Computed values

Within PET-OMAD-S (machine-learned potential), monoclinic Ge9Sn2Si (No. 8) is found to have a longitudinal speed of sound in a polycrystal of 4.444 km/s, a transverse speed of sound in a polycrystal of 2.519 km/s and an elastic Debye temperature of 287.8 K. cubic AgCu3Br4 (No. 215) was studied in GFN1-xTB (tight binding), where its longitudinal speed of sound in a polycrystal equals 3.481 km/s, its transverse speed of sound in a polycrystal equals 1.356 km/s and its elastic Debye temperature equals 154.3 K. When AlN (P63mc) is measured, the longitudinal speed of sound is 10.79 km/s (ceramic, average over several tests, plate impact tests). When AlN (wurtzite, P63mc) is measured, the transverse speed of sound is 6333 m/s, or 6.333 km/s and the Debye temperature is 950 K (0 K, calorimetric). Within DFT (PBEsol), cubic AlN (No. 216) is found to have a longitudinal speed of sound in a polycrystal of 10.55 km/s, a transverse speed of sound in a polycrystal of 6.035 km/s and an elastic Debye temperature of 910.0 K. Within PET-OMat-S (machine-learned potential), monoclinic Ga2Al2AsPSb2 (No. 6) is found to have a longitudinal speed of sound in a polycrystal of 4.755 km/s, a transverse speed of sound in a polycrystal of 2.736 km/s and an elastic Debye temperature of 305.0 K. Experiment gives InSb (F-43m) a longitudinal speed of sound of 3.7 km/s, a transverse speed of sound of 1.91 km/s (293 K) and a Debye temperature of 208 K (from elastic constants). Within PET-MAD-S 1.6 (machine-learned potential), InSb is found to have a longitudinal speed of sound in a polycrystal of 3.605 km/s, a transverse speed of sound in a polycrystal of 1.951 km/s and an elastic Debye temperature of 198.2 K. cubic LiNa7Se4 (No. 215) was studied in r²SCAN+D3(BJ), where its longitudinal speed of sound in a polycrystal equals 4.309 km/s, its transverse speed of sound in a polycrystal equals 2.456 km/s and its elastic Debye temperature equals 280.3 K. Experimentally, MgO (Fm-3m) has a longitudinal speed of sound of 9.699 km/s (rock salt, 298 K, Hill average of single-crystal elastic constants, ultrasonic pulse), a transverse speed of sound of 6.046 km/s (rock salt, 298 K, Hill average from single-crystal constants, ultrasonic pulse) and a Debye temperature of 942 K (periclase). Within DFT (PBEsol), MgO is found to have a longitudinal speed of sound in a polycrystal of 9.611 km/s, a transverse speed of sound in a polycrystal of 5.964 km/s and an elastic Debye temperature of 930.0 K. Measurements on InP (F-43m) find a longitudinal speed of sound of 5.13 km/s, a transverse speed of sound of 3.1 km/s and a Debye temperature of 321 K (zincblende, 300 K). InP was studied in DFT (PBE), where its longitudinal speed of sound in a polycrystal equals 4.711 km/s, its transverse speed of sound in a polycrystal equals 2.620 km/s and its elastic Debye temperature equals 291.6 K. CoCu2 (Fm-3m) was studied in MACE-MPA-0 (machine-learned potential), where its longitudinal speed of sound in a polycrystal equals 3.644 km/s, its transverse speed of sound in a polycrystal equals 0.764 km/s and its elastic Debye temperature equals 106.3 K. Experiment gives Pd (Fm-3m) a longitudinal speed of sound of 4540 m/s, or 4.54 km/s (fcc, 293 K), a transverse speed of sound of 1900 m/s, or 1.9 km/s (fcc) and a Debye temperature of 275 K. Within PET-MAD-S 1.6 (machine-learned potential), Pd is found to have a longitudinal speed of sound in a polycrystal of 4.369 km/s, a transverse speed of sound in a polycrystal of 1.819 km/s and an elastic Debye temperature of 249.1 K. Within MACE-MPA-0 (machine-learned potential), monoclinic Al2In6Sb5As3 (No. 5) is found to have a longitudinal speed of sound in a polycrystal of 3.730 km/s, a transverse speed of sound in a polycrystal of 1.944 km/s and an elastic Debye temperature of 204.2 K. Measurements on AlSb (F-43m) find a longitudinal speed of sound of 4.91 km/s, a transverse speed of sound of 2.84 km/s and a Debye temperature of 292 K. Within PBE+D4, AlSb is found to have a longitudinal speed of sound in a polycrystal of 4.709 km/s, a transverse speed of sound in a polycrystal of 2.628 km/s and an elastic Debye temperature of 283.1 K. Sr2CaGa3Ge3H3 (R3) was studied in DFT (PBEsol), where its longitudinal speed of sound in a polycrystal equals 4.720 km/s, its transverse speed of sound in a polycrystal equals 2.933 km/s and its elastic Debye temperature equals 367.1 K. Within DFT (PBE), Mg6SbAs3 (Cm) is found to have a longitudinal speed of sound in a polycrystal of 4.108 km/s, a transverse speed of sound in a polycrystal of 2.030 km/s and an elastic Debye temperature of 238.7 K. monoclinic Al3GaIn2Sb2As4 (No. 8) was studied in PET-OMat-S (machine-learned potential), where its longitudinal speed of sound in a polycrystal equals 4.480 km/s, its transverse speed of sound in a polycrystal equals 2.549 km/s and its elastic Debye temperature equals 279.3 K. Within SevenNet-0+D3(BJ) (machine-learned potential), Suzuki phase CdNa6Cl8 is found to have a longitudinal speed of sound in a polycrystal of 4.083 km/s, a transverse speed of sound in a polycrystal of 2.285 km/s and an elastic Debye temperature of 266.2 K.